Calculated properties

Within CHGNet 0.3.0 (machine-learned potential), Ge3Si5 (Amm2) (+1.5% biaxial strain in the (001) plane) is found to have an E_strain of 1.428 meV/atom and a mean biaxial stress (tension positive) of 0.677 GPa. Within vdW-DF-cx, tetragonal ordered AlAs₀.₅Sb₀.₅ (P4̄m2, tetragonal) is found to have an elastic modulus C13 of 44.00 GPa, an elastic modulus C33 of 88.59 GPa, an elastic modulus C44 of 41.24 GPa, a ν (Hill average) of 0.268, a Vickers hardness (empirical model) of 4.905 GPa and a speed of sound (longitudinal, polycrystalline) of 5.108 km s⁻¹. PTaC2 (P63mc) was studied in LDA, where its cell volume per atom equals 11.3 A^3/atom. Within RPBE, cubic CaLiSn₂ (F4̄3m, cubic) is found to have a minimum optical phonon frequency ω_min at the Γ point (imaginary modes negative) of 72.63 cm-1.